With r2SCAN+rVV10, we obtain for a sheet of Janus SnSSe [P3m1] (2 layers) (remark: doubtful) an ionization energy of 6.70 eV.
With PBE+D3(BJ), we obtain for a sheet of Sn3ZnO4 [I4mm] (1 layer) (remark: doubtful) an ionization energy of 5.27 eV.
Calculations on the (010) surface of KScBr4 [Cmmm] (10.6 Å film) with PBEsol yield an ionization energy of 6.54 eV.
With PBEsol, we obtain for a (11-20) slab of InGaNSb [R3m] (3.9 Å slab) an ionization energy of 5.11 eV.
Calculations on a (110)-cut slab of CdTe (~9 Å thick, outermost Te replaced by S) with HSE06@PBE yield an ionization energy of 5.95 eV.
With r2SCAN, we obtain for a (0001) slab of trigonal Te (6.0 Å slab) an ionization energy of 5.85 eV. When Te (P3121) is measured, the ionisation energy is 4.9 eV (photoemission threshold).
Calculations on a (11-20) slab of trigonal LiNbO3 (7.8 Å slab) with PBE yield an ionization energy of 7.20 eV.
Calculations on the (100) surface of Ag2InGaSe4 [I-4] (6.0 Å film) with HSE06@PBE yield an ionization energy of 6.18 eV.